Calculations on ordered Co2NiAl2.5In0.5 (I4/mmm, #139) with BEEF-vdW yield a formation energy per atom of -0.45 eV/atom. Calculations on CaN2Ti (I-42d, #122) with DFT-r2SCAN yield a formation energy per atom of -1.57 eV/atom.